Computed values

Q: What does anisotropic Eliashberg theory in PBEsol give for Pd4BH2 (space group Cmmm)?
A: The superconducting temperature by anisotropic Eliashberg theory is 0.3 K.

Task: estimate the anisotropic Eliashberg theory in PBEsol result for SrCa3Al4Si4 (space group P-6m2).
Answer: superconducting temperature by anisotropic Eliashberg theory 9.0 K

Task: estimate the anisotropic Eliashberg theory in PBEsol result for ZrMoGe (space group Cmce, orthorhombic).
Answer: superconducting temperature by anisotropic Eliashberg theory 3.2 K

Task: estimate the anisotropic Eliashberg theory in PBEsol result for ZrNb2C3 (space group P-3m1, trigonal).
Answer: superconducting temperature by anisotropic Eliashberg theory 6.4 K